Compound, System, Functional, Remark, "Insertion energy at the most favorable site (from the gas phase, negative when bound, median across 5 cells) [eV]"
low-density a-SiO₂, one NH3 molecule, r²SCAN on r²SCAN+rVV10 geometries, not checked against measurements; the glass is a bond-switching model, -0.55
glassy Si₄O₅N₂, one Xe atom, r²SCAN on r²SCAN+rVV10 geometries, not checked against measurements; a learned potential made the glass, 0.70